DFT results

Within transition-state theory on optB88-vdW//r2SCAN+rVV10, the reaction Mo(NtBu)2(NMe2)2 → Mo(NtBu)2(NMe2)* + NMe2* (Mo(NtBu)2(NMe2)2 = bis(tert-butylimido)bis(dimethylamido)molybdenum) at a full inhibitor layer of aniline (bound by aniline → C6H6N* + ½ H2; 4.5 per nm²) on bare TiN(100) slab (cell footprint 1.78 nm², gas pressure set to 10 Pa) (remark: not checked against measurements; from a constrained structure, not a true saddle; with estimated vibrations) is found to have a log10 γ (γ = reaction probability per collision) at 250 °C of -55.6.
Within transition-state theory with Eckart tunneling on ωB97M-V//ωB97X-D3(BJ), the gas-phase formation of WO(CH3)F3 and Al(CH3)2F from WOF4 and Al(CH3)3 via ligand exchange (remark: not checked against measurements; overstated, as the saddle lies below the reactants) is found to have a decadic logarithm of the fraction of reactive collisions in the infinite-pressure limit at 100 °C of -0.4, a decadic logarithm of the fraction of reactive collisions in the infinite-pressure limit at 200 °C of -1.4, a decadic logarithm of the fraction of reactive collisions in the infinite-pressure limit at 300 °C of -2.1 and a decadic logarithm of the fraction of reactive collisions in the infinite-pressure limit at 400 °C of -2.6.
Within transition-state theory with Eckart tunneling on ωB97M-V//ωB97X-D3(BJ), the gas-phase silylation reaction YCl3 + SiH4 → Y(SiH3)Cl2 + HCl (remark: not checked against measurements; in ωB97M-V at 300 °C it's limited by the products' separation, so only an upper bound) is found to have a decadic logarithm of the fraction of reactive collisions in the infinite-pressure limit at 100 °C of -30.7, a decadic logarithm of the fraction of reactive collisions in the infinite-pressure limit at 200 °C of -23.9, a decadic logarithm of the fraction of reactive collisions in the infinite-pressure limit at 300 °C of -19.5 and a decadic logarithm of the fraction of reactive collisions in the infinite-pressure limit at 400 °C of -16.5.
Within transition-state theory with Eckart tunneling on ωB97M-V//ωB97X-D3(BJ), the gas-phase protolysis SiCl4 + CH3OH → SiCl3OCH3 + HCl (remark: this method missed its lab check on rates) is found to have a decadic logarithm of the fraction of reactive collisions in the infinite-pressure limit at 100 °C of -14.1, a decadic logarithm of the fraction of reactive collisions in the infinite-pressure limit at 200 °C of -12.1, a decadic logarithm of the fraction of reactive collisions in the infinite-pressure limit at 300 °C of -10.8 and a decadic logarithm of the fraction of reactive collisions in the infinite-pressure limit at 400 °C of -9.9.
Within transition-state theory on ωB97M-V//r2SCAN+rVV10, the reaction O-H* + ZrCl4 → O-ZrCl3* + HCl on a-HfO2 with a surface OH coverage of 6.7 per nm² (cell footprint 1.19 nm², gas pressure set to 10 Pa) (remark: r2SCAN+rVV10 missed its lab check on sticking probabilities; one patch of a glass that a learned potential made; with estimated vibrations) is found to have a log10 γ (γ = reaction probability per collision) at 250 °C of 0.0.
The reaction MoO2Cl2 → MoO2Cl* + Cl* at a full inhibitor layer of pivalic acid (bound by tBuCOOH → C5H9O* + O* + ½ H2; 2.6 per nm²), less one molecule per cell, on bare Mo(110) surface (cell footprint 1.54 nm², gas pressure set to 10 Pa) was studied in transition-state theory on optB88-vdW//r2SCAN+rVV10 (remark: not checked against measurements; an upper limit; with estimated vibrations), where its log10 γ (γ = reaction probability per collision) at 400 °C equals 0.0.
Within transition-state theory with Eckart tunneling on ωB97M-V//ωB97X-D3(BJ), the gas-phase oxidative addition IrCp(CO) + CH4 → IrH(CH3)Cp(CO) (remark: this method missed its lab check on rates; needs a change of spin, so may be far slower; may be far slower at low pressure; a path in another spin may be far faster; strong spin-orbit coupling is left out) is found to have a log10 reaction probability per collision (100 °C, triplet channel, high-pressure limit) of -23.1, a log10 reaction probability per collision (200 °C, triplet channel, high-pressure limit) of -18.9, a log10 reaction probability per collision (300 °C, triplet channel, high-pressure limit) of -16.0 and a log10 reaction probability per collision (400 °C, triplet channel, high-pressure limit) of -14.0.
The reaction O-H* + Ru(EtCp)2 → O-Ru(EtCp)* + EtCpH (Ru(EtCp)2 = bis(ethylcyclopentadienyl)ruthenium) at a full inhibitor layer of acetic acid (bound by AcOH + OH* → C2H3O2* + H2O; 3.9 per nm²), less one molecule per cell, on a-Ta2O5 with a surface OH coverage of 4.7 per nm² (cell footprint 1.27 nm², gas pressure set to 10 Pa) was studied in transition-state theory on HSE06-D3(BJ)//r2SCAN+rVV10 (remark: not checked against measurements; no saddle was found; one patch of a glass that a learned potential made; the products lie above the transition state; the slab has a lower form; with estimated vibrations), where its log10 γ (γ = reaction probability per collision) at 250 °C equals -11.9.
Within transition-state theory with Eckart tunneling on ωB97M-V//ωB97X-D3(BJ), the gas-phase oxidative addition Ir(C2H4)Cp + CH3CH2I → Ir(C2H4)(C2H5)CpI (remark: this method missed its lab check on rates; may be far slower at low pressure; backside and radical paths weren't searched) is found to have a decadic logarithm of the fraction of reactive collisions in the infinite-pressure limit at 100 °C of -8.3, a decadic logarithm of the fraction of reactive collisions in the infinite-pressure limit at 200 °C of -7.8, a decadic logarithm of the fraction of reactive collisions in the infinite-pressure limit at 300 °C of -7.4 and a decadic logarithm of the fraction of reactive collisions in the infinite-pressure limit at 400 °C of -7.2.
Within transition-state theory on rev-vdW-DF2//r2SCAN+rVV10, the reaction MoF6 → MoF5* + F* at a full inhibitor layer of bis(dimethylamino)dimethylsilane (bound by SiMe2(NMe2)2 + H* → SiC4H12N* + C2H7N; 1.8 per nm²) on amorphous Al2O3 with 7.2 OH per nm² (1.11 nm² cell, gas at 10 Pa) (remark: not checked against measurements; from a constrained structure, not a true saddle; one patch of a glass that a learned potential made; other bonds change too; the slab has a lower form; the top may be a constrained point on the way into the layer; with estimated vibrations) is found to have a log10 γ (γ = reaction probability per collision) at 400 °C of -3.7.
Within transition-state theory with Eckart tunneling on ωB97M-V//ωB97X-D3(BJ), the gas-phase protolysis MoO2Br2 + HN(CH3)2 → MoO2(N(CH3)2)Br + HBr (remark: this method missed its lab check on rates) is found to have a decadic logarithm of the fraction of reactive collisions in the infinite-pressure limit at 100 °C of -10.6, a decadic logarithm of the fraction of reactive collisions in the infinite-pressure limit at 200 °C of -9.5, a decadic logarithm of the fraction of reactive collisions in the infinite-pressure limit at 300 °C of -8.7 and a decadic logarithm of the fraction of reactive collisions in the infinite-pressure limit at 400 °C of -8.2.
Within transition-state theory with Eckart tunneling on ωB97M-V//ωB97X-D3(BJ), the gas-phase silylation reaction Ti(CH3)Cl3 + SiH4 → Ti(SiH3)(CH3)Cl2 + HCl (remark: not checked against measurements) is found to have a decadic logarithm of the fraction of reactive collisions in the infinite-pressure limit at 100 °C of -30.8, a decadic logarithm of the fraction of reactive collisions in the infinite-pressure limit at 200 °C of -25.0, a decadic logarithm of the fraction of reactive collisions in the infinite-pressure limit at 300 °C of -21.3 and a decadic logarithm of the fraction of reactive collisions in the infinite-pressure limit at 400 °C of -18.6.
Within transition-state theory on optB88-vdW//r2SCAN+rVV10, the reaction [O]* + Mo(CO)6 → [O]Mo(CO)5* + CO at a full inhibitor layer of CF3COOH (bound by CF3COOH → C2OF3* + O* + ½ H2; 3.4 per nm²) on bare W(110) surface (cell footprint 1.48 nm², gas pressure set to 10 Pa) (remark: not checked against measurements; no saddle was found; the products lie above the transition state; with estimated vibrations) is found to have a log10 γ (γ = reaction probability per collision) at 250 °C of -10.8.
Within transition-state theory on r2SCAN+rVV10, the reaction N-H* + TiBr4 → N-TiBr3* + HBr on amorphous Si3N4 with 4.3 NH2 and 4.3 NH per nm² (1.16 nm² cell, gas at 10 Pa) (remark: this method missed its lab check on sticking probabilities; its edge-sharing tetrahedra may be unusually reactive; one patch of a glass that a learned potential made; the saddle may be that of another motion; the slab has a lower form) is found to have a log10 γ (γ = reaction probability per collision) at 250 °C of -0.3.
the gas-phase formation of SiHCl2I and SiH3I from SiH2Cl2 and SiH2I2 via ligand exchange was studied in transition-state theory with Eckart tunneling on ωB97M-V//ωB97X-D3(BJ) (remark: not checked against measurements), where its decadic logarithm of the fraction of reactive collisions in the infinite-pressure limit at 100 °C equals -29.8, its decadic logarithm of the fraction of reactive collisions in the infinite-pressure limit at 200 °C equals -24.6, its decadic logarithm of the fraction of reactive collisions in the infinite-pressure limit at 300 °C equals -21.2 and its decadic logarithm of the fraction of reactive collisions in the infinite-pressure limit at 400 °C equals -18.8.
The reaction O-H* + Hf(OiPr)4 → O-Hf(OiPr)3* + iPrOH (Hf(OiPr)4 = tetraisopropoxohafnium) on amorphous MoO3 with an OH density of 4.1 nm⁻², as a model of native Mo oxide (cell footprint 1.46 nm², gas pressure set to 10 Pa) was studied in transition-state theory on optB88-vdW//r2SCAN+rVV10 (remark: r2SCAN+rVV10 missed its lab check on sticking probabilities; an upper limit; no saddle was found; one patch of a glass that a learned potential made; with estimated vibrations), where its log10 γ (γ = reaction probability per collision) at 250 °C equals 0.0.
the gas-phase reaction Zr(N(CH3)2)4 + SiH3NHSiH3 → Zr(N(SiH3)2)(N(CH3)2)3 + HN(CH3)2 (second reactant: a molecular model of an imide bridge; surface modeled: silicon nitride) was studied in transition-state theory with Eckart tunneling on ωB97M-V//ωB97X-D3(BJ) (remark: not checked against measurements; overstated, as the saddle lies below the reactants), where its decadic logarithm of the fraction of reactive collisions in the infinite-pressure limit at 100 °C equals -6.5, its decadic logarithm of the fraction of reactive collisions in the infinite-pressure limit at 200 °C equals -6.6, its decadic logarithm of the fraction of reactive collisions in the infinite-pressure limit at 300 °C equals -6.6 and its decadic logarithm of the fraction of reactive collisions in the infinite-pressure limit at 400 °C equals -6.5.
NiCl2 + CH3 → NiCl + CH3Cl (abstraction, gas phase) was studied in transition-state theory with Eckart tunneling on ωB97M-V//ωB97X-D3(BJ) (remark: not checked against measurements; overstated, as the saddle lies below the reactants), where its decadic logarithm of the fraction of reactive collisions in the infinite-pressure limit at 100 °C equals -0.1, its decadic logarithm of the fraction of reactive collisions in the infinite-pressure limit at 200 °C equals -0.5, its decadic logarithm of the fraction of reactive collisions in the infinite-pressure limit at 300 °C equals -0.9 and its decadic logarithm of the fraction of reactive collisions in the infinite-pressure limit at 400 °C equals -1.3.
Within transition-state theory on optB88-vdW//r2SCAN+rVV10, the reaction [C4H9S]* + Ti(NMe2)4 → NMe2* + [C4H9S]Ti(NMe2)3 (Ti(NMe2)4 = tetrakis(dimethylamido)titanium) at a full inhibitor layer of butanethiol (bound by BuSH + OH* → C4H9S* + H2O; 2.7 per nm²) on amorphous TiO2 with 4.1 OH per nm² (1.46 nm² cell, gas at 10 Pa) (remark: not checked against measurements; no saddle was found; one patch of a glass that a learned potential made; the products lie above the transition state; with estimated vibrations) is found to have a log10 γ (γ = reaction probability per collision) at 250 °C of -4.0.
Within transition-state theory with Eckart tunneling on ωB97M-V//ωB97X-D3(BJ), the gas-phase oxidative addition Ir(acac)(cod) + NH3 → IrH(acac)(NH2)(cod) (acac: acetylacetonate, cod: 1,5-cyclooctadiene) (remark: this method missed its lab check on rates; may be far slower at low pressure) is found to have a decadic logarithm of the fraction of reactive collisions in the infinite-pressure limit at 100 °C of -23.3, a decadic logarithm of the fraction of reactive collisions in the infinite-pressure limit at 200 °C of -19.3, a decadic logarithm of the fraction of reactive collisions in the infinite-pressure limit at 300 °C of -16.7 and a decadic logarithm of the fraction of reactive collisions in the infinite-pressure limit at 400 °C of -14.8.
the gas-phase reaction WCl5 + Si(NH2)(OSiH3)3 → W(NH2)Cl4 + SiCl(OSiH3)3 (second reactant: a molecular model of an amino group on oxide; surface modeled: silicon oxynitride) was studied in transition-state theory with Eckart tunneling on ωB97M-V//ωB97X-D3(BJ) (remark: not checked against measurements; overstated, as the saddle lies below the reactants; strong spin-orbit coupling is left out), where its decadic logarithm of the fraction of reactive collisions in the infinite-pressure limit at 100 °C equals -6.8, its decadic logarithm of the fraction of reactive collisions in the infinite-pressure limit at 200 °C equals -6.9, its decadic logarithm of the fraction of reactive collisions in the infinite-pressure limit at 300 °C equals -7.0 and its decadic logarithm of the fraction of reactive collisions in the infinite-pressure limit at 400 °C equals -7.0.
the gas-phase protolysis TaI5 + N2H4 → Ta(NH2NH)I4 + HI was studied in transition-state theory with Eckart tunneling on ωB97M-V//ωB97X-D3(BJ) (remark: this method missed its lab check on rates; overstated, as the saddle lies below the reactants), where its decadic logarithm of the fraction of reactive collisions in the infinite-pressure limit at 100 °C equals -0.5, its decadic logarithm of the fraction of reactive collisions in the infinite-pressure limit at 200 °C equals -1.6, its decadic logarithm of the fraction of reactive collisions in the infinite-pressure limit at 300 °C equals -2.5 and its decadic logarithm of the fraction of reactive collisions in the infinite-pressure limit at 400 °C equals -3.1.
the gas-phase abstraction Rh(C2H4)2(acac) + OH → Rh(CH3C(O)CHC(CH2)O)(C2H4)2 + H2O (acac: acetylacetonate) was studied in transition-state theory with Eckart tunneling on ωB97M-V//ωB97X-D3(BJ) (remark: not checked against measurements), where its decadic logarithm of the fraction of reactive collisions in the infinite-pressure limit at 100 °C equals -3.9, its decadic logarithm of the fraction of reactive collisions in the infinite-pressure limit at 200 °C equals -3.8, its decadic logarithm of the fraction of reactive collisions in the infinite-pressure limit at 300 °C equals -3.7 and its decadic logarithm of the fraction of reactive collisions in the infinite-pressure limit at 400 °C equals -3.6.
the gas-phase oxidative addition of CH3CH2I to RhCl(CO)2 to form Rh(C2H5)ClI(CO)2 was studied in transition-state theory with Eckart tunneling on ωB97M-V//ωB97X-D3(BJ) (remark: this method missed its lab check on rates; may be far slower at low pressure; backside and radical paths weren't searched), where its decadic logarithm of the fraction of reactive collisions in the infinite-pressure limit at 100 °C equals -8.1, its decadic logarithm of the fraction of reactive collisions in the infinite-pressure limit at 200 °C equals -7.6, its decadic logarithm of the fraction of reactive collisions in the infinite-pressure limit at 300 °C equals -7.3 and its decadic logarithm of the fraction of reactive collisions in the infinite-pressure limit at 400 °C equals -7.1.